Computed values

Q: What does DFT-PBEsol give for In₃PBi₂ (P3m1)?
A: The lowest zone-centre optic mode frequency (negative when imaginary) is 20.75 cm-1.

Task: estimate the DFT-r2SCAN result for KSrI3 (P4/mbm).
Answer: calculated energy gap 4.09 eV